Compound & Space group & Case & Method & Surface energy [J/m2] \\
\hline
BaMg₂Cu & Cmcm & (130) facet & r²SCAN & 0.6 \\
Ti₃Sn₂O₁₀ & Cmm2 & (010) facet & r²SCAN & 0.8 \\